1. Ag/Ru(0001) (single adatom, B step, triangular microfacet): transition-state theory on PBEsol (remark: the same calculation in r2SCAN+rVV10 missed its lab check on barriers) step-down hop rate per path at 25 °C 420 s⁻¹, step-down hop rate per path at 100 °C 33000 s⁻¹, step-down hop rate per path at 250 °C 4.8e+06 s⁻¹, step-down hop rate per path at 400 °C 7.6e+07 s⁻¹